Simulation summary

compound & space group & case & functional & remark & result \\
\hline
Gd2Zn2O5 & Pbcn & - & r2SCAN meta-GGA & - & formation enthalpy -2.71 eV/atom \\
Co4 Mg1 Ni1 Si2 & P4/mmm & - & DFT (PBEsol) & the magnetic order is undecided & net spin moment 0.00 Bohr magnetons per atom \\
N12 Na1 Sr5 Ti4 V2 & P4mm & double counting: fixed, bands: pbesol, kelvin: 600 & PBEsol+DMFT at 600 K with a fixed double counting & - & magnetic-ion character at the poorer band edge in DMFT, set to 0 if gapless or if a wide band determines the gap 0.00 % \\
Ge2 In3 & P321 & spin-restricted & r2SCAN meta-GGA & - & density 6.03 g cm⁻³; cohesive energy of the solid 2.97 eV/atom; total DOS at the Fermi energy 0.404 per eV per atom \\